Calculated properties

crystal & space group & system & method & remark & surface energy γ [J/m^2] \\
\hline
In$_{3}$P$_{2}$As & Pmn2$_{1}$ & (100)-oriented surface, film 8.4 angstroms in thickness & DFT-LDA & doubtful: it includes the strain energy of another functional's geometry & 0.7 \\